According to r²SCAN, Li2Sc(HPO4)(PO4) (space group P21) has a bulk modulus of 92 GPa. At the r²SCAN level, NaAlMo2O8 (space group C2/c) shows a bulk modulus of 45 GPa. According to r²SCAN, rhenium manganese boride (ReMn2B) (space group Cmcm) has a bulk modulus of 202 GPa. At the r²SCAN level, Cs3SbH2 (space group P-1) shows a bulk modulus of 10 GPa. According to r²SCAN, Ti5Fe3 intermetallic (space group P4/mmm) has a bulk modulus of 161 GPa. According to r²SCAN, TaMnCo4 (space group F-43m) has a bulk modulus of 197 GPa. At the r²SCAN level, CaAlSiH (space group P3m1) shows a bulk modulus of 58 GPa. At the r²SCAN level, TiTaAl6 intermetallic (space group P4/mmm) shows a bulk modulus of 129 GPa. According to r²SCAN, C54 titanium digermanide has a bulk modulus of 122 GPa. According to r2SCAN+U, A-site-ordered perovskite NdCu3Fe4O12 has a bulk modulus of 208 GPa. At the r²SCAN level, AlCrSbO6 (space group P-42_1m) shows a bulk modulus of 233 GPa. According to r2SCAN+rVV10, CuAuSn (space group I4/mmm) has a bulk modulus of 112 GPa. According to r2SCAN+rVV10, Rb6Au2Se (space group Immm) has a bulk modulus of 12 GPa. According to r2SCAN+U, copper vanadium oxide (Cu7V6O19) (space group P-1) has a bulk modulus of 134 GPa. At the r²SCAN level, zinc indate (space group Imma) shows a bulk modulus of 164 GPa. Measurements on Bi12GeO20 (I23) find a bulk modulus of 63.3 GPa. According to r²SCAN, sillenite-type Bi12GeO20 has a bulk modulus of 62 GPa. At the GGA-PBEsol level, zirconium monoboride (space group R-3m) shows a bulk modulus of 160 GPa. At the GGA-PBEsol level, Cr5GeB2 (space group I4/mcm) shows a bulk modulus of 260 GPa. According to LDA, zirconium aluminum nitride (Zr5Al3N) (space group P6_3/mcm) has a bulk modulus of 127 GPa. According to r²SCAN, Rb6O2Te (space group P4/mmm) has a bulk modulus of 17 GPa. According to r2SCAN+rVV10, palmierite-type Ba3Nb2O8 has a bulk modulus of 78 GPa. At the r2SCAN+U+rVV10 level, copper(II) hexafluorotitanate (space group P-1) shows a bulk modulus of 34 GPa. When V2O3 (α-Al2O3 type (trigonal), R-3c) is measured, the bulk modulus is 168.3 GPa (single crystal, 273 K, adiabatic, Hill average, ultrasonic pulse). At the r2SCAN+U level, divanadium trioxide (space group Ibca) shows a bulk modulus of 213 GPa. According to r2SCAN+rVV10, LiAl2Te3I (space group Cm) has a bulk modulus of 23 GPa. At the r²SCAN level, ZnRh2O4 (space group Fd-3m) shows a bulk modulus of 201 GPa. At the r²SCAN level, Co9Ge4B2 (space group I-42m) shows a bulk modulus of 207 GPa. At the GGA-PBEsol level, strontium copper oxide (SrCu2O2) (space group I4_1/amd) shows a bulk modulus of 84 GPa. According to r²SCAN, beta-magnesium molybdate has a bulk modulus of 94 GPa. According to r²SCAN, GaSbO4 (space group Cmmm) has a bulk modulus of 210 GPa. At the r²SCAN level, Mn7Co (space group Im-3m) shows a bulk modulus of 89 GPa. At the r²SCAN level, La2InGa2 intermetallic (space group Cmmm) shows a bulk modulus of 55 GPa. According to r²SCAN, lithium strontium antimonide (LiSrSb) (space group Pnma) has a bulk modulus of 36 GPa.